non-crystalline InGaZnO4 formed by cooling at 270 kelvin per picosecond, In atom (bonded to 5 O; 2.72 Å from the defect) at interstitial H (charge -1; as a hydroxyl; nearest metals Ga at 2.5 Å, Ga at 2.6 Å, Zn at 2.6 Å, In at 2.7 Å and Ga at 2.8 Å)
functional: HSE06 on r²SCAN geometries
remark: such values missed their lab check, which had only other elements; a learned potential made the glass; it may ionize in a larger cell; metals trap two of the electrons, and in HSE06 such forms are almost never as stable as charge +1; includes a lasting rearrangement of the glass
¹¹⁵In C_Q: -187 MHz